DFT results

| Formula | Space group | System | Theory | Remark | Isotropic average of the dilute-limit defect resistivity per at.% [μΩ cm per at.%] | Specific residual resistivity along the a axis (dilute limit) [μΩ cm per at.%] | Specific residual resistivity along the b axis (dilute limit) [μΩ cm per at.%] | Dilute-limit defect resistivity per at.% for current along c [μΩ cm per at.%] |
|---|---|---|---|---|---|---|---|---|
| CuAl | C2/m, No. 12 | N at a vacancy of Cu near Cu on Al's site, replacing one 4i Al atom whose nearest neighbor is Cu at 2.50 Å, cell with β = 125° | r2SCAN + defect scattering theory | not checked against measurements | 26.1 | 36.4 | 20.4 | 22.6 |